Q: What does PBEsol on HSE06 geometries give for a pair made of a Nb-for-Hf substitution and an Y-for-Hf substitution in baddeleyite-type HfO2 (charge -1, spin 1/2, about C1 symmetry, nucleus: Hf with 7 O at 2.04 to 2.24 Å, 3.4 Å from the atom with the most spin) (remark: hardly checked against measurements for such a metal; the isotropic part lacks core polarization)?
A: The ¹⁷⁷Hf isotropic hyperfine parameter a_iso is 21.8 MHz and the ¹⁷⁷Hf anisotropic hyperfine parameter b (A∥ = a + 2b) is 0.44 MHz.